First-principles data

C on Hf's site near the interface of monoclinic HfO2(001) on amorphous SiO2 (distance from interface 2 into m-HfO2: 0.4 Å, site bonded to 7 oxygen atoms) was studied in HSE (remark: one site in one model; includes a wider rearrangement of the stack; involves a charge at which the stack's own anions bond to each other; this method missed its lab check), where its Et − EV (+2/0, m-HfO2) equals 1.08 eV, its EC(m-HfO2) − E(+2/0) equals 4.60 eV, its +2/0 trap level above the valence band edge of amorphous SiO2 equals 1.69 eV and its EC − Et (+2/0, a-SiO2) equals 5.78 eV.

Vacancy-mediated potassium diffusion in rhodium (Rh) (Fm-3m, No. 225) (substitutional on the Rh site, paired with V_Rh) was studied in r²SCAN (remark: this method missed its lab check on differences between solutes), where its activation energy of diffusion with equilibrium vacancies equals 2.88 eV and its activation energy of diffusion at a fixed vacancy concentration equals 1.04 eV.

Within HSE06-D3(BJ)//r²SCAN+rVV10, the reaction Ge-H* + GaMe3 → Ge-Me* + GaHMe2 (ligand's swap with surface hydrogen) on H-terminated Ge(100)-(2×1) with one H per dimer atom (surface cell area 1.28 nm²) (remark: not checked against measurements) is found to have a binding energy before reaction (negative if bound) of -0.64 eV, an overall reaction energy, from separated reactants to separated products of -0.01 eV, a pre-desorption reaction energy, from separated reactants to adsorbed products of -0.62 eV and a ΔE_des of the gaseous product of 0.61 eV.

Within HSE, indium on the hafnium site near the interface of a-HfO2 on a-In3GaZn2O8 (at a depth of 0.7 Å in amorphous HfO2 from interface 2, 8-fold coordinated by O) (remark: one site in one model; a metastable level; the glass itself may hold the carrier; this method missed its lab check) is found to have a 0/-1 trap level above the valence band edge of amorphous In3GaZn2O8 of 0.96 eV, an EC − Et (0/-1, a-In3GaZn2O8) of 1.31 eV, a 0/-1 trap level above the valence band edge of amorphous HfO2 of 0.91 eV and an EC − Et (0/-1, a-HfO2) of 4.64 eV.

Within RPBE on rescaled r²SCAN geometries, an added bromine atom in amorphous Ta36Si14N50 (in one cell, at the highest saddle of the easiest endless path, with nearby atoms Si 2.23, Si 2.27, Ta 2.72, Ta 2.88, Ta 3.35, Ta 3.38, Ta 3.40 Å away, without zero-point energy) (remark: not checked against measurements; one hop may have a higher saddle; an unconverged hop may be higher; for H in metallic glasses such barriers are mostly above the measured ones; a learned potential made the glass) is found to have a permeation activation energy (per atom, referenced to gas-phase Br2) of 3.99 eV.

Within r²SCAN+rVV10//rev-vdW-DF2, Si2Cl6 decomposition (Si2Cl6* → 2 SiCl3*) on Si-terminated tetragonal MoSi2(112) predosed with 4.8 I per nm² (1.24 nm² surface supercell) (remark: the same calculation in rev-vdW-DF2 missed its lab check on clean surfaces' barriers; the barrier may be too high, as the path starts above the reactants' lowest state; the surface itself rearranges; the layer rearranges into a higher form than its reference, and a lower one may exist; the clean surface's value is doubtful) is found to have an ETS(covered) − ETS(clean), both relative to the gas phase of 2.36 eV.

Within r²SCAN + T-matrix, As_i in 4H-silicon carbide (4H structure, net charge +5) (remark: not checked against measurements; the defect's scattering is probably a little low; a charged defect's resonance can depend on the cell's size) is found to have a frequency of the lowest phonon-scattering resonance, sharp or broad, determined from scattering phase shifts of 6.7 THz.

An H atom (neighbours Ga at 1.61 Å (which has 3 O), In at 1.97 Å (5 O); nearest O at 2.54 and 2.55 Å) at an O vacancy holding one H (charge +1; as H on metal; the missing O was bonded to 1 In and 2 Ga; nearest metals Ga at 1.7 Å, In at 2.1 Å, Ga at 2.3 Å, Ga at 3.2 Å and Ga at 3.4 Å) in amorphous indium-gallium oxide (1:5 In:Ga) was studied in LAK on r²SCAN geometries (remark: such values missed their lab check, which had only other elements; a learned potential made the glass), where its ²H quadrupole coupling constant C_Q equals 0.085 MHz and its EFG tensor asymmetry equals 0.11.

the reaction Sc(N(CH3)2)3* → Sc(CH3NCH2)(N(CH3)2)2* + H* on Al/Sc-terminated Al3Sc(111) precovered with 5.4 C2H5 per nm² (2.03 nm² surface supercell) was studied in harmonic transition-state theory on rev-vdW-DF2 (remark: this method missed its lab check on clean surfaces' barriers; the barrier may be too high, as the path starts above the reactants' lowest state; may be too fast, as any rise to the separated fragments isn't counted), where its 200 °C forward rate constant, log10(k/s⁻¹) equals 0.2, its 300 °C forward rate constant, log10(k/s⁻¹) equals 2.3, its 400 °C forward rate constant, log10(k/s⁻¹) equals 3.8 and its log10 of the reactive uptake coefficient at 300 °C, excluding site blocking by the layer equals -7.4.

the elementary step Al(C2H5)2(Cp)* -> Al(C2H5)2* + (Cp)* on the Al/Ru-terminated RuAl(110) slab was studied in r²SCAN+rVV10//rev-vdW-DF2 (remark: the same calculation in rev-vdW-DF2 missed its lab check; an adsorbate's ring lies on the surface, and has nearly left its metal; the slab's lower magnetic state isn't used), where its Ea from the adsorbed reactant equals 0.29 eV.

Within r²SCAN with a full core hole, an O atom (neighbours Ga at 1.87 Å (which has 4 O), In at 2.09 Å (5 O), In at 2.21 Å (7 O), Zn at 2.44 Å (5 O)) in amorphous In-Ga-Zn oxide (In:Ga:Zn = 1:1:2) (defect-free, quenched sample 5, 1 eV broadening, energy scale calibrated to ZnO's measured peak) (remark: such values missed their lab check; a learned potential made the glass) is found to have an O K-edge onset energy (σ = 0.25 Mb) of 531.41 eV, a center of gravity of the O K-edge absorption from 528 to 548 eV of 538.51 eV, an E_peak (O K-edge XAS, peak 1 of 2) of 532.9 eV and an O K-edge NEXAFS peak energy (2nd peak out of 2) of 538.3 eV.

B_In in InAl3As4 (P-43m, No. 215) (ordered compound, μi set to the pure elements) was studied in r²SCAN with HSE06 band edges (remark: not checked against measurements), where its defect formation energy at mid-gap equals 1.77 eV and its defect charge state q (EF at midgap) equals 0.00 e.

the elementary step CH3CH(CH3)NCHCNC(CH3)CH3* → CH3CH(CH2)NCHCNC(CH3)CH3* + H* at the Co/Si-terminated (110) surface of CoSi2 was studied in optB88-vdW//rev-vdW-DF2 (remark: the same calculation in rev-vdW-DF2 missed its lab check), where its Ea from the adsorbed reactant equals 1.02 eV.

An In atom (bonded to 5 O at 2.04 to 2.32 Å) in a-In–Ga–Zn–O with cation ratio In:Ga:Zn = 10:1:1 (quenched structure 6, no defects) was studied in HSE06 on r²SCAN geometries (remark: such values missed their lab check, which had only other elements; a learned potential made the glass), where its C_Q (e²qQ/h) of ¹¹⁵In equals -205 MHz.

Within optB86b-vdW on r²SCAN geometries, Ir dissolved in tantalum (Ta) (Im-3m, No. 229) (remark: the same calculation in r2SCAN missed its lab check on differences between solutes) is found to have a Q_vac (equilibrium, from the most stable site) of 4.86 eV.

the gas-phase abstraction Al(CH3CH(CH3)O)(CH3)2 + O → Al(CH3CH(CH3)O)(CH2)(CH3) + OH was studied in transition-state theory with Eckart tunneling on r²SCAN-D4//ωB97X-D3(BJ) (remark: in ωB97M-V at 300 °C it's limited by collisions, so only an upper bound; overstated, as the saddle lies below the reactants; the pair may be trapped as a complex), where its log10(k∞/cm³ molecule⁻¹ s⁻¹) at 100 °C equals -9.2, its log10(k∞/cm³ molecule⁻¹ s⁻¹) at 200 °C equals -9.2, its log10(k∞/cm³ molecule⁻¹ s⁻¹) at 300 °C equals -9.1 and its log10(k∞/cm³ molecule⁻¹ s⁻¹) at 400 °C equals -9.1.